Simulation summary

formula, space group, system, method, energy of formation [eV]
PtAu3, Pmm2, "neutral C interstitial, 32-atom cell, Pt-rich", r2SCAN+rVV10, 2.7